Computed values

Formula	Symmetry	System	Method	Remark	¹³⁹La isotropic hyperfine coupling constant [MHz]	¹³⁹La dipolar hyperfine term A_dip (A∥ = A_iso + 2A_dip) [MHz]
hexagonal La2O3	P-3m1, no. 164	germanium at the lanthanum position (Ge(La)), charge -2, spin 1/2, about C1 symmetry, nucleus: La with 7 O at 2.34 to 2.88 Å and 1 Ge at 3.25 Å, 3.25 Å from the atom with the most spin	DD-PBE0 on HSE06 geometries	this charge is never the stable one; the isotropic part lacks core polarization	-9.03	0.84